Calculated properties

With r²SCAN on r²SCAN+rVV10 geometries, we obtain for a C atom (bonded to 2 H and 2 C; 2.7 Å above the adsorbate-free surface's top heavy atom) of intact adsorbed BuSH on TaN(100) (cubic, clean, distorted) (coverage 0.65 per nm²) (remark: the thin slab distorts; the surface is metastable, as it has a lower form; the hole is probably overscreened in this small cell) a Bader charge on core-ionised C, counting the hole's positive charge of -1.05 e and a Bader electrons gained by the adsorbate upon core-hole creation (overestimates the charge transfer) of 0.53.